{"compound": "a-InGaZnO4 model prepared by cooling at 3 K/ps", "system": "O atom (bonded to 1 In, 2 Ga and 1 Zn; to 1 In and 2 Ga without the defect; 2.45 Å from the defect) at interstitial H (charge -1; as H on metal; nearest metals In at 1.8 Å, Ga at 2.1 Å, Ga at 2.6 Å, Ga at 2.8 Å and Ga at 2.8 Å)", "method": "LAK on r²SCAN geometries", "remark": "such values missed their lab check; a learned potential made the glass; usually not the lowest form at this charge; includes a lasting rearrangement of the glass", "quadrupole coupling C_Q of ¹⁷O [MHz]": 2.60}